Calculations on the band of the Si-H stretch of SiH3 bonded to Ge (2 modes per cell) at the reacting site after the step SiH4(g) → SiH3* + H* (at two bonded surface atoms (bare Ge and bare Ge)) on otherwise H-covered Si(110) (1.3 nm² cell) with rev-vdW-DF2 (remark: the product may have lower forms) yield a harmonic wavenumber (intensity-weighted mean) of 2137 cm-1.